Task: estimate the DFT-r2SCAN result for Ba₃(PO₄)₂ (R3̄m, No. 166).
Answer: highest polar longitudinal frequency 1113 cm-1